Computed values

La$_{3}$Ni$_{4}$Ga$_{4}$ (I-43m) by r²SCAN → closest Ni–Ga contact distance 2.36 Å, closest La–Ga contact distance 3.07 Å
Ni$_{3}$Co$_{2}$Te$_{8}$ (C2/m) by r²SCAN → bandgap calculated with spin–orbit coupling (SOC) 0.00 eV